PuOCl4 [No. 87] by r2SCAN+rVV10 -> volume 25.5 Å³/atom
Pd2AgF11 [No. 72] by r2SCAN+rVV10 -> volume 15.1 Å³/atom
C9H14N2O4Pt [P-1] by r2SCAN+rVV10 -> volume 8.3 Å³/atom
Fe2HfSi2 [No. 139] by r2SCAN meta-GGA -> volume 14.0 Å³/atom
Bi2AlSe4Br [C2/m] by r2SCAN+rVV10 -> volume 26.1 Å³/atom
NbGaCe2N5 [No. 36] by r2SCAN meta-GGA -> volume 12.6 Å³/atom
ordered Sr0.5Ca0.5InBr3 [No. 146] by r2SCAN+rVV10 -> volume 35.8 Å³/atom
Sn2CuPtLa [No. 129] by r2SCAN meta-GGA -> volume 22.2 Å³/atom